Simulation summary

Task: estimate the DFT (PBE) result for CuO [P42/mmc] (uniaxial [001] strain of +0.75%).
Answer: average transverse strain -0.320 %

Task: estimate the DFT (PBEsol) result for Pb2FeNbO6 [P4/mmm] (uniaxial [001] strain of +1.6%).
Answer: average transverse strain -0.279 %

Q: What does DFT (PBE) give for ordered PbS0.5Se0.5 [R-3m] (uniaxial [0001] strain of +1.5%)?
A: The average transverse strain is -0.491 %.

Q: What does DFT (PBE) give for Co4AgCu3 [I4/mmm] (uniaxial [001] strain of +0.8%) (remark: doubtful)?
A: The average transverse strain is -0.275 %.

Task: estimate the DFT (r2SCAN) result for MgHfHg6 [P-6m2] (-0.75% uniaxial strain along [0001]).
Answer: average transverse strain 0.322 %

Task: estimate the DFT-LDA result for ordered Sc0.5In0.5N [P4/mmm] (uniaxial [001] strain of -1%).
Answer: average transverse strain 0.281 %

Task: estimate the DFT (PBE) result for ordered In0.75Ga1.25NAs [P3m1] (uniaxial [1-100] strain of +0.75%).
Answer: average transverse strain -0.209 %

Q: What does DFT (PBE) give for CuPt-ordered Ga2PAs [R3m] (-1.5% uniaxial strain along [0001])?
A: The average transverse strain is 0.269 %.

Task: estimate the DFT (PBE) result for tetragonal perovskite SrRuO3 [I4/mcm] (uniaxial [001] strain of +3%).
Answer: average transverse strain -0.875 %

Task: estimate the DFT (PBE) result for ordered SnS1.75Se0.25 [R3m] (uniaxial [1-100] strain of -0.75%).
Answer: average transverse strain 0.171 %

Task: estimate the r2SCAN+D3(BJ) result for ordered W0.5Mo0.5SSe [P-6m2] (uniaxial [1-100] strain of +0.5%).
Answer: average transverse strain -0.093 %

Q: What does DFT (PBEsol) give for CoAl3 [Pm-3m] (uniaxial [111] strain of -1.5%) (remark: doubtful)?
A: The average transverse strain is 0.399 %.

Task: estimate the DFT (PBEsol) result for InAlO3 [R3c] (uniaxial [1-100] strain of +1.5%).
Answer: average transverse strain -0.439 %

Task: estimate the DFT (PBEsol) result for TlPO3 [P-421c] (uniaxial [001] strain of -0.5%).
Answer: average transverse strain 0.167 %

Q: What does DFT (r2SCAN) give for Ga3AlIn2N6 [P31m] (uniaxial [1-100] strain of -3%)?
A: The average transverse strain is 0.777 %.

Task: estimate the DFT (PBE) result for Zr2Ti3N5 [R-3m] (+2% uniaxial strain along [1-100]).
Answer: average transverse strain -0.495 %